Computed values

Ca and Ge co-doped wurtzite GaN (4.17% and 4.17% of cation sites, respectively), zero pressure, one Ga₄₄Ca₂Ge₂N₄₈ SQS
functional: PBEsol
remark: not checked against measurements
kt²: 1.7 %